Simulation summary

According to a search for surface states (r2SCAN), Ba2Sn3O8 in C2/m has a computed in-gap extent of occupied surface states above the bulk VBM of 0.00 eV.